HSE06 on r²SCAN geometries gives an In atom (bonded to 6 O at 2.02 to 2.45 Å) in amorphous InGaZnO4 quenched at 270 K/ps (pristine, quenched model 3) (remark: such values missed their lab check, which had only other elements; a learned potential made the glass) a quadrupole coupling C_Q of ¹¹⁵In of 374 MHz.